First-principles data

formula, symmetry, case, theory, remark, maximum zone-center phonon frequency (no LO-TO splitting) [cm⁻¹]
TiTaSi2, R-3m, -, PET-MAD-S 1.6 (machine-learned potential), without LO-TO splitting, 401
WTaGe2Si2, Amm2, -, PET-OMat-S (machine-learned potential), without LO-TO splitting, 326
barium dichloride (BaCl2), P-3m1, -, PBE+D3(BJ), without LO-TO splitting, 153
tin antimonide (SnSb), P6/mmm, at 6 GPa, DFT (r2SCAN), without LO-TO splitting, 163
Zn3SiO5, P4/nmm, -, MACE-MPA-0 (machine-learned potential), without LO-TO splitting, 946
Al2Sn, P6222, -, DFT-PBEsol, without LO-TO splitting, 212
Ag2I3, R-3c, -, GFN1-xTB (tight binding), without LO-TO splitting, 148
Al2PAs, P3m1, -, PET-OMAD-S+D3(BJ) (machine-learned potential), without LO-TO splitting, 425